Task: estimate the r²SCAN result for YAg2Sn2 [I4/mmm].
Answer: modulus of rigidity 24.1 GPa, Young's modulus of elasticity 65.4 GPa, negative ratio of transverse to axial strain 0.36, mass density 7.71 g/cm3, inverse volume compressibility 75.6 GPa and elastic anisotropy (universal index) 0.31

Task: estimate the r²SCAN result for Ni4PtZn [Cmmm].
Answer: modulus of rigidity 82.6 GPa, Young's modulus of elasticity 218 GPa, negative ratio of transverse to axial strain 0.32, mass density 11.6 g/cm3, inverse volume compressibility 202 GPa and elastic anisotropy (universal index) 0.84

Q: What does r²SCAN give for Mn2MoSe4 [P1]?
A: The modulus of rigidity is 19.9 GPa, the Young's modulus of elasticity is 49.4 GPa, the negative ratio of transverse to axial strain is 0.24, the mass density is 5.59 g/cm3, the inverse volume compressibility is 31.7 GPa and the elastic anisotropy (universal index) is 1.4.

Task: estimate the r2SCAN+rVV10 result for Hf3Te4S2 [P3m1].
Answer: modulus of rigidity 21.9 GPa, Young's modulus of elasticity 53.1 GPa, negative ratio of transverse to axial strain 0.21, mass density 7.34 g/cm3, inverse volume compressibility 26.8 GPa and elastic anisotropy (universal index) 2.5

Task: estimate the r²SCAN result for Sc2CuZn [Cmcm].
Answer: modulus of rigidity 41.1 GPa, Young's modulus of elasticity 106 GPa, negative ratio of transverse to axial strain 0.30, mass density 5.14 g/cm3, inverse volume compressibility 86.1 GPa and elastic anisotropy (universal index) 0.35

Task: estimate the r²SCAN result for BaLaAl2Ge [Cmcm].
Answer: modulus of rigidity 27.3 GPa, Young's modulus of elasticity 66.1 GPa, negative ratio of transverse to axial strain 0.21, mass density 4.71 g/cm3, inverse volume compressibility 36.2 GPa and elastic anisotropy (universal index) 0.80

Q: What does r²SCAN give for ZnBeS2 [P-4m2]?
A: The modulus of rigidity is 48.8 GPa, the Young's modulus of elasticity is 123 GPa, the negative ratio of transverse to axial strain is 0.26, the mass density is 3.40 g/cm3, the inverse volume compressibility is 87.4 GPa and the elastic anisotropy (universal index) is 0.52.

Task: estimate the r²SCAN result for NbMnPt6 [P4/mmm].
Answer: modulus of rigidity 101 GPa, Young's modulus of elasticity 266 GPa, negative ratio of transverse to axial strain 0.32, mass density 17.8 g/cm3, inverse volume compressibility 245 GPa and elastic anisotropy (universal index) 0.38

Task: estimate the r²SCAN result for tetragonal sodium gadolinium tungstate [I-4].
Answer: modulus of rigidity 35.5 GPa, Young's modulus of elasticity 93.2 GPa, negative ratio of transverse to axial strain 0.31, mass density 7.25 g/cm3, inverse volume compressibility 82.1 GPa and elastic anisotropy (universal index) 0.77

Q: What does r2SCAN+U give for KFeTeO6 [P312]?
A: The modulus of rigidity is 29.7 GPa, the Young's modulus of elasticity is 76.0 GPa, the negative ratio of transverse to axial strain is 0.28, the mass density is 3.99 g/cm3, the inverse volume compressibility is 44.6 GPa and the elastic anisotropy (universal index) is 2.9.

Q: What does r²SCAN give for CuScF5 [C2/c]?
A: The modulus of rigidity is 37.4 GPa, the Young's modulus of elasticity is 98.8 GPa, the negative ratio of transverse to axial strain is 0.32, the mass density is 3.76 g/cm3, the inverse volume compressibility is 88.1 GPa and the elastic anisotropy (universal index) is 3.5.

Task: estimate the r²SCAN result for Sr3Cu2Al7 [R-3m].
Answer: modulus of rigidity 46.3 GPa, Young's modulus of elasticity 112 GPa, negative ratio of transverse to axial strain 0.21, mass density 3.86 g/cm3, inverse volume compressibility 63.0 GPa and elastic anisotropy (universal index) 0.05